crystal, case, theory, remark, NQCC C_Q for ¹⁷O [MHz]
amorphous InGaZnO4 cooled from the melt at 270 K/ps, "O atom (bonded to 1 Ga and 3 Zn at 1.97 to 2.03 Å), sample 4, generated by quenching, no defect introduced", r2SCAN with semicore states, such values missed their lab check; a learned potential made the glass, -2.06